Computed values

YSc₂InN₄ (space group I4̄m2), Ti-on-Sc substitution (Ti_Sc) (site 2 of 2), 25% Ti doping
functional: PBEsol
remark: doubtful
net spin moment of the cell: 0.152 μB
largest spin moment on one atom: 0.053 μB